| compound | space group | system | method | longest V–neighbour distance in the first coordination sphere [angstrom] | ε⊥ (normal to the (100) plane) [%] |
|---|---|---|---|---|---|
| monoclinic Au₄V | C2/m | biaxial ε∥ = +1%, (100) plane | r²SCAN | 2.912 | -1.325 |